Task: estimate the PET-OMat-S (machine-learned potential) result for Sc3GaO6 (#146) (pressurized to 12 GPa).
Answer: average volume per atom 10.8 Å³/atom